{"formula": "CoCu4Ni3", "sg": "P4mm", "case": "Li at the Cu position (site 2 of 3), 1 out of 16", "xc": "PET-OMat-S (machine-learned potential)", "ΔE_sub [eV]": -0.21}
{"formula": "BaO8SrW2", "sg": "I-4m2", "case": "neutral O vacancy (site 1 of 2), 36-atom supercell", "xc": "DFT-r2SCAN", "remark": "doubtful", "computed largest gap near EF [eV]": 2.488}
{"formula": "Cu4In3Sn", "sg": "Pmm2", "case": "Pb at the In position (site 2 of 3), 1 out of 12", "xc": "DFT-HSE06", "remark": "doubtful: it includes the strain energy of another functional's geometry", "ΔE_sub [eV]": 0.25}
{"formula": "Al2O7Rb2Sb2", "sg": "P-3m1", "case": "H at the O position (5-fold site), 1 out of 14", "xc": "DFT-r2SCAN", "net μ_spin per cell [Bohr magnetons]": 1.001, "highest spin moment of any atom [Bohr magnetons]": 0.307}
{"formula": "CSnTaZr(11-20) surface", "sg": "P-3m1", "case": "8.2 Å slab", "xc": "PET-OMAD-S (machine-learned potential)", "surface energy σ [J/m^2]": 2.15}
{"formula": "O4TaV", "sg": "P2/c", "case": "neutral O self-interstitial, 24-atom supercell", "xc": "HISS", "computed energy separation between the highest filled and lowest empty states [eV]": 2.638, "net μ_spin per cell [Bohr magnetons]": 6, "highest spin moment of any atom [Bohr magnetons]": 1.664}
{"formula": "uranium tetrafluoride oxide (UOF4)", "sg": "R3m", "case": "neutral O vacancy, 36-atom supercell", "xc": "DFT-PBEsol", "remark": "doubtful", "highest spin moment of any atom [Bohr magnetons]": 0.877}
{"formula": "NbTa3C2", "sg": "C2/m", "xc": "DFT-r2SCAN", "V/N [Å³ per atom]": 13.9}
{"formula": "CsFeI3", "sg": "C2/m", "xc": "PBEsol+DMFT", "largest screened d-shell local moment in the paramagnetic phase [Bohr magnetons]": 3.811, "maximum instantaneous local moment of a d shell [Bohr magnetons]": 3.841}
{"formula": "Pb4SnSSe4", "sg": "I4/m", "xc": "EV93", "average electron effective mass [m₀]": 0.16}
{"formula": "Co3Ge2Si2", "sg": "Cm", "xc": "DFT-r2SCAN", "theoretical density [g/cc]": 6.868, "mean nearest-neighbor separation [Å]": 2.324, "unit-cell edge length a [Å]": 11.01, "length of lattice vector b [Å]": 3.623, "length of lattice vector c [Å]": 4.689, "lattice angle β of the conventional cell [deg]": 102.2}
{"formula": "As2Ga3P", "sg": "Pm", "xc": "DFT (LDA)", "remark": "doubtful: it includes the strain energy of another functional's geometry", "formation enthalpy [eV atom⁻¹]": -0.35}
{"formula": "ordered Ga0.75Al0.25P", "sg": "I2_12_12_1", "case": "Sb at the P position (next to 1 Al and 3 Ga), 1 out of 16", "xc": "DFT-r2SCAN", "unit-cell edge length a [Å]": 5.504, "length of lattice vector b [Å]": 5.505, "length of lattice vector c [Å]": 21.97, "average distance from the impurity site to the 4 nearest atoms [Å]": 2.557, "relative variation of the volume per atom [%]": 2.294}
{"formula": "Zn2HfGeO6", "sg": "R3", "xc": "DFT-PBEsol", "theoretical density [g/cc]": 7.457, "mean nearest-neighbor separation [Å]": 1.951, "unit-cell edge length a [Å]": 5.169, "length of lattice vector c [Å]": 13.80, "average bond length from Ge to its 6 closest atoms [Å]": 1.927, "average bond length from Hf to its 6 closest atoms [Å]": 2.079}
{"formula": "Cd4S5Te3Zn4", "sg": "P3m1", "case": "neutral Zn vacancy (next to 3 S and 1 Te), 48-atom host supercell, chemical potentials taken from the elemental phases", "xc": "vdW-DF2", "remark": "doubtful: it includes the strain energy of another functional's geometry", "E_f [eV]": 2.51}
{"formula": "Cu2Ga3Zr2", "sg": "P2_1/m", "case": "neutral Ga vacancy (3-fold site), 28-atom host supercell, chemical potentials taken from the elemental phases", "xc": "DFT-PBEsol", "E_f [eV]": 2.15}
{"formula": "ordered Ba0.5Ca0.5F(10-10) surface", "sg": "R-3m", "case": "11.3 Å slab", "xc": "DFT-r2SCAN", "mean nearest-neighbor separation [Å]": 2.305, "film thickness (nucleus to nucleus) [Å]": 10.09, "shortest nearest-neighbor distance [Å]": 2.102}
{"formula": "AuNiTi2", "sg": "P4mm", "xc": "BEEF-vdW", "remark": "doubtful: it includes the strain energy of another functional's geometry", "formation enthalpy [eV atom⁻¹]": -0.33}
{"formula": "Cl4GaOTa", "case": "two-dimensional crystal", "xc": "r²SCAN+SOC", "ionisation energy [eV]": 7.20}
{"formula": "Bi2S3Sb2Te3", "case": "neutral Bi vacancy in a sheet, 20-atom supercell", "xc": "DFT-r2SCAN", "remark": "doubtful: the moment doesn't fit the electron count, so bands are partly filled on this k-mesh", "net μ_spin per cell [Bohr magnetons]": 0.555, "highest spin moment of any atom [Bohr magnetons]": 0.059}
{"formula": "AlAs6Ga6InSb2", "sg": "Pm", "xc": "PET-MAD-S 1.6 (machine-learned potential)", "Hill-averaged shear modulus GH [GPa]": 34.59, "VRH-averaged elastic modulus E [GPa]": 86.82, "highest zone-center phonon frequency of the computed cell [cm⁻¹]": 349.4, "formation energy referenced to the R3m phases of Ga3AlAs3Sb and Ga3InAs3Sb [meV per atom]": -1.009, "ν_VRH": 0.255, "empirical Vickers hardness estimate [GPa]": 5.223}
{"formula": "Cu7Pt5", "sg": "Cmmm", "xc": "DFT-PBEsol", "formation enthalpy [eV atom⁻¹]": -0.08}
{"formula": "PtRhRu3", "sg": "P3m1", "xc": "DFT-HSE06", "near-Fermi-level density of states (DOS, window half-width ≈ 0.4 eV) [states/eV per atom]": 0.785}
{"formula": "BaSrSnGeN4", "sg": "I-4", "xc": "MACE-MPA-0 (machine-learned potential)", "V/N [Å³ per atom]": 16.7}